DFT results

DFT-LDA predicts that Li/Ti co-substituted wurtzite AlN with cation-site fractions of 8.33% Li and 16.7% Ti (stress-free, one quasi-random Al36Ti8Li4N48 cell) has an ε_11^S (static, ⊥ c) of 9.87 and a c-axis static dielectric constant, strain-clamped of 12.40.